First-principles data

formula  system  method  remark  ⟨d_bond⟩ in cation layer 7 from the P+ face [Å]  ⟨d_bond⟩ in cation layer 8 from the P+ face [Å]
vacuum-separated Hf0.5Zr0.5O2 (101) slab containing 8 cation planes and constructed from the non-centrosymmetric orthorhombic structure (space group Pca2_1)  polar axis c, Hf and Zr in alternate planes, at -3% biaxial strain, with 1 × (OH⁻ added on the positive face and H⁺ added on the negative face) per 35 Å² cell  r²SCAN+rVV10  not checked against measurements  2.109  2.061